With GGA-PBEsol, we obtain for PdPtIr2Si4 (#6) a shortest distance from Pt to its first shell of neighbours of 2.402 Å and a longest distance from Pt to its first shell of neighbours of 2.971 Å.
Calculations on Ni2PtCoSi4 (#6) with GGA-PBE yield a shortest distance from Pt to its first shell of neighbours of 2.372 Å and a longest distance from Pt to its first shell of neighbours of 2.822 Å.
With GGA-PBE, we obtain for PtCo2TiSi4 (#6) a shortest distance from Pt to its first shell of neighbours of 2.435 Å and a longest distance from Pt to its first shell of neighbours of 2.891 Å.
Calculations on Pt2TeSe3 (P2/m) with r2SCAN+D3(BJ) yield a shortest distance from Pt to its first shell of neighbours of 2.507 Å and a longest distance from Pt to its first shell of neighbours of 2.650 Å.
Calculations on PdPt3GeSi3 (#6) with GGA-PBEsol yield a shortest distance from Pt to its first shell of neighbours of 2.418 Å and a longest distance from Pt to its first shell of neighbours of 2.970 Å.
Calculations on PtNi3Ge2Si2 (Pm) with GGA-PBE yield a shortest distance from Pt to its first shell of neighbours of 2.373 Å and a longest distance from Pt to its first shell of neighbours of 2.898 Å.
Calculations on Ni3Pt5Ge2Si6 (#6) with GGA-PBE yield a shortest distance from Pt to its first shell of neighbours of 2.398 Å and a longest distance from Pt to its first shell of neighbours of 2.959 Å.
Calculations on PtSn3Se8 (#12) with rev-vdW-DF2 yield a shortest distance from Pt to its first shell of neighbours of 2.537 Å and a longest distance from Pt to its first shell of neighbours of 2.540 Å.